compound; space group; case; theory; remark; result; experiment
Co₃CuSb₁₂; R-3, #148; -; DFT-r2SCAN; -; E_form -0.06 eV/atom; -
rhodochrosite (MnCO₃); R-3c, #167; -; r²SCAN+U; -; "me* in the ab plane 1.2 m0; electron effective mass along c 3.7 m0"; -
Ge₃SeS₂; P2₁/m, #11; -; r²SCAN+rVV10; -; "⟨q_Bader⟩(Ge) 0.80 e; ⟨q_Bader⟩(Se) -0.68 e; ⟨q_Bader⟩(S) -0.87 e"; -
KErW₂O₈; C2/c, #15; -; DFT-r2SCAN; -; splitting of the top two valence bands 0.01 eV; -
Sr(PF6)Cl; R3m; -; DFT-r2SCAN; -; "me* in the ab plane 0.49 m0; electron effective mass along c 0.74 m0"; -
YIn₇; Fm-3m, #225; -; DFT-r2SCAN; -; "shortest In–In bond length 3.31 angstrom; NN Y–In separation 3.31 angstrom"; -
Zr₆FeZn; I4/mmm, #139; -; DFT-r2SCAN; -; g(EF) 0.76 per eV per atom; -
Mn₂Pd₂Au; C2/m, #12; -; DFT-r2SCAN; -; "Mn 3d partial density of states at the Fermi level per eV per Mn atom 0.23; Pd 4d partial density of states at the Fermi level per eV per Pd atom 0.14; Au 5d partial density of states at the Fermi level per eV per Au atom 0.056"; -
CoNiPt₁₄; Amm2, #38; -; DFT-r2SCAN; -; net spin moment 0.49 μB per atom; -
AlCrGeO₆; P4₂nm, #102; -; r²SCAN+U; -; "rigidity modulus 140 GPa; Young modulus 352 GPa; Poisson's ratio 0.26; crystal density 4.99 g/cm3; bulk modulus (K) 238 GPa; universal anisotropy index A^U 1.0"; -
Ho₂RhIn₈; P4/mmm, #123; -; DFT-r2SCAN; -; "interband part of Im ε(ω) at a photon energy of 0.5 eV 44; interband part of Im ε(ω) at a photon energy of 0.75 eV 39; interband part of Im ε(ω) at a photon energy of 1 eV 43; interband part of Im ε(ω) at a photon energy of 1.25 eV 38; interband part of Im ε(ω) at a photon energy of 1.5 eV 34; interband part of Im ε(ω) at a photon energy of 2 eV 27"; -
NbCo6Ga5; Cmmm; -; DFT-r2SCAN; metallic, and in good metals electrons carry most of the heat; "B/G ratio 2.06; longitudinal acoustic velocity 5.73 km s⁻¹; sound velocity vT (shear mode) 3.11 km s⁻¹; mean sound velocity vm 3.47 km s⁻¹; characteristic Debye temperature Θ 449 K; glass limit of κ_lat 1.3 W/(m K)"; -
AgInSnSe₄; Imma, #74; -; DFT-r2SCAN; -; bandgap (r2SCAN, SOC not included) 0.29 eV; AgInSnSe4 (tetragonal): band gap 0.94 eV
Nb₁₂Ge₃As; Pmmm, #47; -; DFT-r2SCAN; -; E_form -0.36 eV/atom; -
Ac₂(CN₂)S₂; C2/m, #12; -; DFT-r2SCAN; -; "Ac 6d orbital occupancy per atom 1.5; normalized first moment of the occupied Ac 6d projected density of states about the VBM -2.73 eV; Ac 5f orbital occupancy per atom 0.4; normalized first moment of the occupied Ac 5f projected density of states about the VBM -2.17 eV; C 2p orbital occupancy per atom 1.9; normalized first moment of the occupied C 2p projected density of states about the VBM -5.07 eV"; -
C₁₈H₁₄CuN₈O₈S₂; P-1, #2; -; r²SCAN+rVV10; -; mean local plus induced spin moment per Cu atom 1 μ_B; -
CoFeRhO4; P4122; -; r²SCAN+U; -; "NN Co–O separation 1.97 angstrom; NN Fe–O separation 2.03 angstrom; NN Rh–O separation 2.05 angstrom"; -
Sr₂AlH₇; C2/c, #15; -; DFT-r2SCAN; -; "hole effective mass along [010] 1.3 m0; hole effective mass at 14° from [10−1] 1.4 m0; hole effective mass at 17° from [101] 2.9 m0"; -
RbNpSn₂Br₈; P2/m, #10; -; r²SCAN+U; -; E_form -1.36 eV/atom; -
Y₂Pt₄Al₃Ge; P-4m2, #115; -; DFT-r2SCAN; -; "Y 4d partial density of states at the Fermi level per eV per Y atom 0.56; Pt 5d partial density of states at the Fermi level per eV per Pt atom 0.17; Al 3p partial density of states at the Fermi level per eV per Al atom 0.30; Ge 4s partial density of states at the Fermi level per eV per Ge atom 0.008; Ge 4p partial density of states at the Fermi level per eV per Ge atom 0.17"; -
LaAuZn; Pnma, #62; -; DFT-r2SCAN; -; "Zn 3d orbital occupancy per atom 9.9; barycentre of the filled part of the Zn 3d band referenced to the Fermi energy -7.44 eV"; -
Tl4MnPu3O12; Im-3m; -; DFT-r2SCAN; -; E_form -2.04 eV/atom; -
Gd₃Cu₂CmO₈; P4mm, #99; -; DFT-r2SCAN; -; "NN Cu–O separation 1.94 angstrom; NN Gd–O separation 2.27 angstrom; minimum Cm–O interatomic distance 2.30 angstrom"; -
CsNpSnSe3; P21/m; 119Sn Mössbauer spectrum; r²SCAN+rVV10; -; "Sn Mössbauer shift δ (w.r.t. CaSnO₃ or SnO₂) 2.86 mm/s; QS(Sn) 0.95 mm/s; Vzz(Sn) -11.4 ×10²¹ V/m²; asymmetry parameter of the electric field gradient at Sn 0.18"; -